First-principles data

We ran r2SCAN on HSE06 geometries on a pair made of a missing aluminum atom and substitutional yttrium on the aluminum site in α-Al2O3 (R-3c, no. 167) (charge 0, spin 1/2, about C1 symmetry, nucleus: O with 4 Al at 1.84 to 2.01 Å, 2.51 Å from the atom with the most spin) (remark: a lower, rearranged state exists) and found that its ¹⁷O CQ is 0.83 MHz and its atomic spin population (Voronoi partitioning) is 0.104 electrons.
We ran r2SCAN on HSE06 geometries on substitutional indium on the zirconium site in m-ZrO2 (charge +1, spin 1, about C1 symmetry, nucleus: O with 3 Zr at 2.05 to 2.18 Å, 2.7 Å from the atom with the most spin) (remark: a lower, rearranged state exists) and found that its ¹⁷O CQ is -1.87 MHz and its atomic spin population (Voronoi partitioning) is 0.098 electrons.
We ran r2SCAN on HSE06 geometries on Si on Hf's site next to interstitial Li in monoclinic HfO2 (P21/c) (charge 0, spin 1/2, about C1 symmetry, nucleus: O with 1 Si at 1.64 Å and 2 Hf at 2.10 to 2.18 Å, 1.64 Å from the atom with the most spin) (remark: this charge is never the stable one) and found that its ¹⁷O CQ is -2.70 MHz and its atomic spin population (Voronoi partitioning) is 0.053 electrons.
We ran DD-PBE0 on HSE06 geometries on Ga on Hf's site next to Y on Zr's site in HfZrO4 (Pc) (polar orthorhombic phase, Hf and Zr in alternate (001) planes, charge -1, spin 1/2, about C1 symmetry, nucleus: O with 2 Hf at 2.03 to 2.23 Å and 1 Zr at 2.18 Å, 2.51 Å from the atom with the most spin) (remark: this charge is never the stable one; the sign means little, as η is near 1) and found that its ¹⁷O CQ is 1.93 MHz.